C (Fd-3m), cleavage through a sheet of interstitial Li in the (111) plane, 4.56 Li per nm² or 1 per 4 primitive cells of the plane, neutral cell, cut between atomic planes 1.54 Å apart by r²SCAN (remark: not checked against measurements; may depend on the slab's thickness; less certain, as the guest may lift the face's reconstruction) => segregation energy per Li atom from the bulk to the relaxed fracture surface (negative for an embrittler) -8.16 eV, relative change in relaxed work of separation with respect to the pure crystal -77.2 %, relaxed W_sep (total for the two surfaces) 1.757 J/m2